| compound | method | remark | layer 3 addition energy per atom, relative to the equilibrium bulk metal [eV] |
|---|---|---|---|
| fully strained (unrelaxed in-plane) epitaxial Os layer on Ti(0001) | r²SCAN+rVV10 | this method missed its lab check on wetting; the slab's magnetism may be an artefact | 0.20 |